{"compound": "PdNb2O6", "space_group": "No. 15", "system": "300 K", "method": "r2SCAN meta-GGA", "frequency below which heat is carried in 100 nm grains (50%) [cm-1]": 83, "frequency below which heat is carried in 100 nm grains (90%) [cm-1]": 248}
{"compound": "NbSbO4", "space_group": "Pna21", "system": "at 600 K", "method": "r2SCAN meta-GGA", "frequency below which heat is carried in 100 nm grains (50%) [cm-1]": 69, "frequency below which heat is carried in 100 nm grains (90%) [cm-1]": 417}